crystal, symmetry, case, theory, remark, result
MoWO5, Pm, -, SCAN, -, density of states within about 0.4 eV of the Fermi level 0.313 states/eV per atom
Ga4Se3S, "P3m1, #156", "neutral point defect V(S), 32-atom supercell", HSE06@PBE, -, calculated gap between filled and empty levels 0.717 eV
Nb8C5N, "Cmmm, #65", -, DFT-LDA, -, volume 12.1 Å³/atom
InAlS2O, C2, -, r²SCAN+D3(BJ), -, volume 16.1 Å³/atom
lanthanum monoxide, "Fm-3m, #225", "(110) slab, t_film = 3.6 Å", GGA-PBEsol, -, density of states within about 0.2 eV of the Fermi level 1.961 states/eV per atom
In2Al3Ga5N10, Pm, -, GGA-PBEsol, -, energy of mixing from InAl4N5 and InGa4N5 in the R-3m structure 16.13 meV/atom
6H-ZnS, P63mc, "Li substituting for Zn (site 2 of 3), 1 in 18", PBE+D3(BJ), doubtful: it includes the strain energy of another functional's geometry, substitution energy 0.42 eV
ZrTiN2, "C2/m, #12", "(100) slab, t_film = 20.0 Å", GGA-PBE, -, surface energy 1.26 J/m2